Simulation summary

crystal, case, functional, remark, thermochemical threshold Eth(0 K) [eV]
MoCl5⁻ + AsH3⁺ ion-pair channel of gas-phase MoCl5(AsH3) under electron impact, -, r²SCAN-D4//ωB97X-D3(BJ), not checked against measurements, 6.18
the gas-phase dissociative electron attachment e⁻ + SiOBr2 → SiBr2 + O⁻, -, r²SCAN-D4//ωB97X-D3(BJ), not checked against measurements, 4.11
gas-phase ion-pair formation e⁻ + GaMe(OSiH3) → GaMe⁺ + SiH3O⁻ + e⁻, -, r²SCAN-D4//ωB97X-D3(BJ), not checked against measurements, 7.85
gas-phase ion-pair dissociation e⁻ + SbCl2(NCO) → SbCl(NCO)⁺ + Cl⁻ + e⁻, -, PBE0-D3(BJ)//ωB97X-D3(BJ), not checked against measurements, 8.00
the gas-phase dissociative ionization e⁻ + Rh(NH2)2 → Rh(NH2) + NH2⁺ + 2 e⁻, -, ωB97M-V//ωB97X-D3(BJ), not checked against measurements, 13.87
gas-phase ion-pair dissociation e⁻ + ICl3 → ICl2⁺ + Cl⁻ + e⁻, -, ωB97M-V//ωB97X-D3(BJ), not checked against measurements, 6.89
the gas-phase dissociative electron attachment e⁻ + BCl2(OPh) → BCl2 + OPh⁻, -, PBE0-D3(BJ)//ωB97X-D3(BJ), not checked against measurements, 2.58
the gas-phase dissociative electron attachment e⁻ + RuO2(OH)2 → RuO(OH)2 + O⁻, -, ωB97M-V//ωB97X-D3(BJ), "not checked against measurements; unsure, as CCSD(T) disagrees; a ground state's spin is unsure", 2.33
SiH3⁻ + NCO channel of dissociative attachment to SiH3(NCO) in the gas phase, -, r²SCAN-D4//ωB97X-D3(BJ), not checked against measurements, 3.47
the gas-phase ion-pair formation e⁻ + SiF4(PMe3) → SiF4⁻ + PMe3⁺ + e⁻, -, r²SCAN-D4//ωB97X-D3(BJ), not checked against measurements, 8.01
gas-phase dissociative ionization e⁻ + GeH3Me → GeH3 + CH3⁺ + 2 e⁻, -, PBE0-D3(BJ)//ωB97X-D3(BJ), not checked against measurements, 13.23
gas-phase dissociative ionization e⁻ + Cu(acac)(CO) → Cu(acac) + CO⁺ + 2 e⁻, acac: acetylacetonato, PBE0-D3(BJ)//ωB97X-D3(BJ), not checked against measurements, 15.62
production of NH2⁻ plus MgF by dissociative attachment of a free electron to vapor-phase MgF(NH2), -, PBE0-D3(BJ)//ωB97X-D3(BJ), not checked against measurements, 2.79
"dissociative electron ionisation of an isolated SnCl4(NH3) molecule into SnCl3(NH3)⁺, atomic chlorine and 2 outgoing electrons", -, r²SCAN-D4//ωB97X-D3(BJ), not checked against measurements, 10.47
"dissociative electron ionisation of an isolated SnH2Cl molecule giving neutral SnHCl, H⁺ and 2 outgoing electrons", -, B2GP-PLYP-D3(BJ)//ωB97X-D3(BJ), not checked against measurements, 15.04
gas-phase dissociative electron attachment e⁻ + MoMe(CO)2 → MoMe(CO)⁻ + CO, -, B2GP-PLYP-D3(BJ)//ωB97X-D3(BJ), not checked against measurements; a ground state's spin is unsure, 1.27
ionizing electron–CH3CHF2 collision producing CHF2 + CH3⁺ + 2e in the gas phase, "parent molecule: 1,1-difluoroethane", r²SCAN-D4//ωB97X-D3(BJ), -, 13.91
ionizing electron–SeCl(NCO) collision producing SeCl + NCO⁺ + 2e in the gas phase, -, ωB97M-V//ωB97X-D3(BJ), not checked against measurements, 14.10
gas-phase dissociative electron attachment e⁻ + TaF4(OtBu) → TaF3(OtBu)⁻ + F, -, B2GP-PLYP-D3(BJ)//ωB97X-D3(BJ), not checked against measurements, 4.71
ionizing electron–Ni(CO)(PF3) collision producing Ni(CO) + PF3⁺ + 2e in the gas phase, -, B2GP-PLYP-D3(BJ)//ωB97X-D3(BJ), not checked against measurements, 13.02
gas-phase ion-pair formation e⁻ + Si(OMe)3 → Si(OMe)2⁺ + OCH3⁻ + e⁻, -, r²SCAN-D4//ωB97X-D3(BJ), not checked against measurements, 9.77
gas-phase ion-pair dissociation e⁻ + PbOF2 → PbOF⁺ + F⁻ + e⁻, -, PBE0-D3(BJ)//ωB97X-D3(BJ), not checked against measurements; a ground state's spin is unsure, 8.74
the gas-phase dissociative electron attachment e⁻ + RuMeCl3 → RuMeCl2 + Cl⁻, -, CCSD(T)//ωB97X-D3(BJ), not checked against measurements; some of this molecule's thresholds have a large triples correction; a ground state's spin is unsure, -1.04
"dissociative electron ionisation of an isolated SiOFBr molecule into SiOF⁺, atomic bromine and 2 outgoing electrons", -, r²SCAN-D4//ωB97X-D3(BJ), not checked against measurements, 13.86
gas-phase ion-pair dissociation e⁻ + InFBr → InF⁺ + Br⁻ + e⁻, -, B2GP-PLYP-D3(BJ)//ωB97X-D3(BJ), not checked against measurements, 8.04
"dissociative electron ionisation of an isolated CrBr4 molecule into CrBr3⁺, atomic bromine and 2 outgoing electrons", -, ωB97M-V//ωB97X-D3(BJ), not checked against measurements; the double hybrid and the other functionals disagree; a ground state's spin is unsure; spin-contaminated, 11.62
gas-phase dissociative ionization e⁻ + nBuNH2 → nBu + NH2⁺ + 2 e⁻, parent molecule: butylamine, r²SCAN-D4//ωB97X-D3(BJ), -, 14.33
reaction CF3CHFCHF2(g) + e⁻ → CHF2CHCF3(g) + F⁻(g), "parent molecule: 1,1,1,2,3,3-hexafluoropropane", ωB97M-V//ωB97X-D3(BJ), not checked against measurements, 1.37
gas-phase ion-pair formation e⁻ + Mo(MeCp)(CO)2 → Mo(MeCp)(CO)⁻ + CO⁺ + e⁻, -, PBE0-D3(BJ)//ωB97X-D3(BJ), not checked against measurements; a ground state's spin is unsure, 15.45
gas-phase dissociative ionization e⁻ + In(allyl)Me → InMe⁺ + allyl + 2 e⁻, -, ωB97M-V//ωB97X-D3(BJ), not checked against measurements, 7.92
gas-phase dissociative electron attachment e⁻ + RuMeCl3 → RuCl3⁻ + CH3, -, B2GP-PLYP-D3(BJ)//ωB97X-D3(BJ), not checked against measurements; a ground state's spin is unsure, -1.47
the gas-phase dissociative electron attachment e⁻ + GaCl2(Me-amd) → GaCl(Me-amd) + Cl⁻, "Me-amd: N,N'-dimethylacetamidinato", r²SCAN-D4//ωB97X-D3(BJ), not checked against measurements, 0.87